When Co2Fe5Mn in #139 is calculated with PET-OMat-S (machine-learned potential), the formation energy is 0.01 eV/atom.
We ran LDA on PtAg2F6 in #164 and found that its formation energy is -1.32 eV/atom.
When La2FeRhO6 in R-3 is calculated with r2SCAN, the formation energy is -2.64 eV/atom.
When Ga2CdS2Se2 in #1 is calculated with PET-OMat-S (machine-learned potential), the formation energy is -0.65 eV/atom.
We ran PBEsol on TaGe2 (tantalum digermanide) in #139 and found that its formation energy is -0.28 eV/atom.
When TiMn2Ga in P4/mmm is calculated with PBEsol (remark: doubtful), the formation energy is -0.31 eV/atom.
When Pd2ZrMg in #119 is calculated with r2SCAN, the formation energy is -0.66 eV/atom.
When RbLi3S2 in C2/m is calculated with AM05, the formation energy is -1.25 eV/atom.
When Rb2GeBr4 in #139 is calculated with PET-MAD-S 1.6 (machine-learned potential), the formation energy is -1.52 eV/atom.
We ran SCAN on GaScRbF7 in #71 (remark: doubtful: it includes the strain energy of another functional's geometry) and found that its formation energy is -3.47 eV/atom.
When CoSc2Mg in #123 is calculated with revTPSS (remark: doubtful: the cell isn't fully relaxed), the formation energy is -0.21 eV/atom.
When Ga4N2PAs in #8 is calculated with PBEsol, the formation energy is -0.17 eV/atom.
When MoZrHf2Se8 in #12 is calculated with BEEF-vdW (remark: doubtful: it includes the strain energy of another functional's geometry), the formation energy is -1.02 eV/atom.
When Ga2Al3N5 in C2/m is calculated with LDA (remark: doubtful: it includes the strain energy of another functional's geometry), the formation energy is -1.29 eV/atom.
We ran MS-PBEl on Ga6CoCa in #123 and found that its formation energy is -0.33 eV/atom.
We ran r2SCAN on Ni2Te3 in #148 and found that its formation energy is -0.21 eV/atom.
When Hg2Be5S7 in I-4m2 is calculated with HSE06, the formation energy is -0.85 eV/atom.
We ran optB88-vdW on Ir5Nb2Ta2 in #71 (remark: doubtful: it includes the strain energy of another functional's geometry) and found that its formation energy is -0.53 eV/atom.
When Cu2NiRh3 in #99 is calculated with PBEsol, the formation energy is 0.06 eV/atom.
We ran SevenNet-0 (machine-learned potential) on Fe5Ni4Si3 in Imm2 (Imm2 order with 50% unlike pairs) and found that its formation energy is -0.35 eV/atom.
We ran r2SCAN+rVV10 on C20H16Cl4Cu4P4 in #2 (remark: doubtful: it includes the strain energy of another functional's geometry) and found that its formation energy is -0.08 eV/atom.
When BiCaF6 in #147 is calculated with SevenNet-l3i5 (machine-learned potential) (remark: doubtful), the formation energy is -2.69 eV/atom.
We ran SevenNet-l3i5 (machine-learned potential) on Zn2Ta in #227 and found that its formation energy is -0.10 eV/atom.
We ran rSCAN on AlMn2CrB4 in #47 (remark: doubtful: it includes the strain energy of another functional's geometry) and found that its formation energy is -0.33 eV/atom.
When AgTaHf in #129 is calculated with r2SCAN+SOC, the formation energy is -0.04 eV/atom.
We ran rev-vdW-DF2 on As4SO7 in #2 and found that its formation energy is -1.06 eV/atom.
When SrZrTeO6 in P312 is calculated with PBEsol, the formation energy is -2.43 eV/atom.
We ran LDA on Zn5Cd3S4Se4 in #156 (remark: doubtful: it includes the strain energy of another functional's geometry) and found that its formation energy is -0.64 eV/atom.
When Mn2VTiS8 in #2 (33% unlike-species pairs, P-1 ordering) is calculated with rVV10 (remark: doubtful), the formation energy is -0.94 eV/atom.
In experiments on SnCu2Te3 (phase not stated), the formation enthalpy is -118.7 kJ/mol (298 K, EMF). We ran HSE06 on SnCu2Te3 in #44 and found that its formation energy is -0.25 eV/atom.
We ran LDA on ScAg2Zn in Fm-3m and found that its formation energy is -0.28 eV/atom.
We ran GAM on Co5CuGa4 in P4/mmm (remark: doubtful: it includes the strain energy of another functional's geometry) and found that its formation energy is -0.30 eV/atom.